Calculated properties

r²SCAN predicts that IrCoSb2O8 (No. 2) (-0.75% biaxial strain in the (010) plane) has a DOS within ~0.4 eV of E_F of 0.409 states/eV per atom, a ΔE vs. the undeformed cell of 0.722 meV atom⁻¹ and an avg. in-plane stress (+ = tension) of -1.231 GPa.
GGA-PBEsol gives HfCs2F4Br2 (No. 12) (+1% biaxial strain in the (001) plane) a volume of 28 Å3/atom.
GGA-PBEsol gives Sn2SrRb2S4 (No. 12) (-1% biaxial strain in the (001) plane) (remark: doubtful) a hole effective mass (harmonic mean over directions) of 0.490 m₀.
GGA-PBEsol gives AgEuTeF (No. 129) a minimum optical phonon frequency ω_min at the Γ point (imaginary modes negative) of 52.91 1/cm.
SevenNet-l3i5 (machine-learned potential) predicts that Zn5CdSe4Te2 (No. 157) has a B_0 of 50 GPa.
r²SCAN predicts that TaYMgSrO6 (No. 216) has a hole effective mass (harmonic mean over directions) of 1.130 m₀.
DFT-LDA predicts that AlGa3In4As8 (No. 115) (remark: doubtful: it includes the strain energy of another functional's geometry) has a formation energy of -0.3 eV per atom.
HSEsol gives PtPdMg4Ba2 (No. 6) a calculated electronic band gap of 0.0 eV.